DFT results

LaIrGe2 [Cmcm], (001) slab, 4.4 Å film; r²SCAN; nearest-neighbor distance averaged over all atoms 2.630 Å; height difference between the highest and lowest nuclei in the film 2.980 Å; min. internuclear distance 2.461 Å
Rb2AgCoCl6 [P-3m1]; N12-SX; computed band gap Eg 2.74 eV
BaZn2InSn, thin film exposing the (100) face, about 9 Å thick (on the ordered crystal's own axes), with Ag for the outermost In; GGA-PBEsol; nearest-neighbor distance averaged over all atoms 2.825 Å; vertical height h between the lowest and highest atoms 7.190 Å; substituent–host nearest-neighbor distance in the film 2.674 Å
Fe4Co [Fmmm], (010) slab, 7.9 Å film; r2SCAN+rVV10; density of states N(E) averaged over approximately EF ± 0.2 eV 0.722 states/eV per atom; spin polarisation near the Fermi level -61.83 %; maximum spin magnetic moment on a single atom 3.024 Bohr magnetons
Nb3Ir [Pm-3n], Cu substituting for Ir, 1 in 8; r²SCAN; unit-cell parameter a 5.144 Å; doped-site bond distance d_avg, averaged over the 12 nearest neighbours 2.875 Å; relative change in mean atomic volume -0.294 %
TiNb5Ge3 [R3]; r²SCAN; atomic volume 18.2 Å^3/atom
Co3Pt2Ni3 [P-4m2], neutral Pt-on-Co antisite (next to 2 Co, 6 Ni and 4 Pt), 32-atom cell, from the pure elements; MACE-MPA-0 (machine-learned potential); energy of formation 0.05 eV
MgTaRuIr [F-43m]; GGA-PBEsol; Voigt–Reuss–Hill shear modulus 124.9 GPa; Hill Young's modulus EH 317.8 GPa; second-order elastic constant C11 390.5 GPa; second-order elastic constant C12 154.3 GPa; second-order elastic constant C44 129.6 GPa; isotropic Poisson ratio (VRH) 0.273